DFT results

| compound | symmetry | case | method | remark | result |
|---|---|---|---|---|---|
| CuInHfO4 | R3m | - | r²SCAN | - | frequency of the highest optical mode at q = 0 neglecting LO–TO splitting 935 cm-1 |
| In2AlAsTe3 | Pmm2 | - | HSE06 | - | E_f -0.45 eV atom⁻¹ |
| pertechnetyl fluoride (TcO3F) | P21/c | - | r²SCAN+rVV10 with independent particles and HSE06's gap, at 589 nm | - | Δn at 589 nm (for hν < direct Eg) 0.215; index of refraction at λ = 589 nm (if hν is below the direct bandgap) 2.08 |
| KAsH2 | C2 | - | r²SCAN | - | ion-clamped dielectric constant (r²SCAN) 3.39 |
| ZrO2 | P21/m | - | DD-r²SCANH with spin-orbit coupling | - | difference between the lowest direct and fundamental band gaps (E_dir − Eg) in DD-r2SCANH 0.00 eV |
| LiZnBO3 | P-1 | - | r²SCAN+rVV10 | without LO-TO splitting | ω_max(Γ) 1278 cm-1 |
| InSn2ICl4 | I4/mcm | - | HSE06 | - | calculated bandgap 2.54 eV |
| NbP3O10 | P-1 | - | r²SCAN | - | E_f -2.38 eV atom⁻¹ |
| SrAu2 | P6/mmm | wavelength: 633, thickness: 10 | GGA-PBEsol | - | minimum plasma frequency over polarization directions 4.20 eV; energy width ΔE of the transparent range above the lowest plasmon resonance 0.00 eV; reflectivity at 633 nm 48 %; plasmonic figure of merit −ε′/ε″ at 633 nm 0.43; L* 76; CIE a* -9 |
| RaZrS3 | Pnma | - | r²SCAN+rVV10 | - | calculated smallest direct gap 1.15 eV |
| BaPb | Cmcm | - | r²SCAN+rVV10 | - | magnetic moment per atom 0.00 Bohr magnetons per atom |
| BaCu2Zn | R-3m | - | GGA-PBEsol | - | density ρ 6.36 g/cm³; electronic DOS g(EF) 0.63 per eV per atom |
| Li2RhSi | F-43m | - | anisotropic Eliashberg theory in PBEsol | - | Tc obtained by solving the anisotropic Eliashberg equations 0.6 K |
| cesium iodate (CsIO3) | I-43m | - | r²SCAN+rVV10 | - | largest principal effective mass of holes 0.62 mₑ; separation ΔE between the top valence band and the next lower band at the hole band edge 0.88 eV; minimum CB to CB+1 separation ΔE_min around the CBM 0.00 eV; smallest separation ΔE_min to the next band for near-edge hole states 0.77 eV; magnitude of the exchange splitting of the conduction band edge 0.00 eV; splitting between the spin-up and spin-down valence band maxima 0.00 eV |
| double perovskite Ba2ScSbO6 | - | element: Sb | r²SCAN, harmonic | - | r2SCAN rms vibrational amplitude of Sb per Cartesian direction at 298 K 0.048 Å |
| Sr3Zn3As4 | I-43d | - | r²SCAN | - | high-frequency relative permittivity 14.90 |
| Na2ZnGeSe4 | I-4 | - | an optimally tuned hybrid (PBE-based, with a spin-orbit correction) | - | calculated band gap indirectness (E_dir − Eg) from the optimally tuned hybrid 0.00 eV |
| pyrite-type ZnSe2 | Pa-3 | - | HSE06 | - | calculated bandgap 1.66 eV |
| Zr(BO3)F | P21/m | - | HSE06 | - | atomic volume 13.5 Å³ per atom |
| ZrSiAs | P4/nmm | - | GGA-PBEsol | - | resistivity of a square wire of width 8 nm at room temperature 29.2 μΩ·cm |
| CaIrSi2 | Cmcm | - | anisotropic Eliashberg theory in PBEsol | - | Tc obtained by solving the anisotropic Eliashberg equations 3.1 K |
| FeIr8 | I4/mmm | - | r²SCAN | - | magnetic moment per atom 0.00 Bohr magnetons per atom |
| Hf2CuSb3 | P-4m2 | - | r²SCAN | - | E_f -0.40 eV atom⁻¹ |
| HfTe | P-6m2 | - | rev-vdW-DF2 | - | E_f -0.68 eV atom⁻¹ |